First-principles data

| Crystal | Symmetry | System | Functional | Result | measured |
|---|---|---|---|---|---|
| Pb2Be2MgS5 | C2/m | (100) surface, 19.3 Å film | HSE06@PBE | E_vac − E_CBM 4.76 eV | - |
| C | Fd-3m | (110) surface, 11.4 Å film, hydrogen-capped | DFT-PBE | computed minimum direct band gap 2.057 eV | bulk C (diamond, Fd-3m): smallest direct gap 7.4 eV (298 K) |